Compound	Case	Theory	Average distance between the defect Be and its 4 neighbouring Si atoms in a supercell of 64 lattice sites sampled at a single k-point [Å]
elemental silicon	substitutional beryllium, tetrahedral Td center with net charge -2	PBEsol at r2SCAN's lattice	2.197